First-principles data

Task: estimate the PBEsol ΔSCF on r²SCAN+rVV10 geometries result for a surface Mo atom (bonded to H and 10 Mo; level with the adsorbate-free surface's top heavy atom; one of 4 alike) beside reacted C2H4 (split into C2H2 (on Mo) and 2 × H (on Mo)) on Mo(110) (clean surface) (at a coverage of 0.89/nm²) (remark: other products may be lower).
Answer: Mo 3d5/2 BE (vs. EF, one-point calibration to experiment) 227.70 eV and Mo 3d5/2 CLS relative to the substrate component -0.20 eV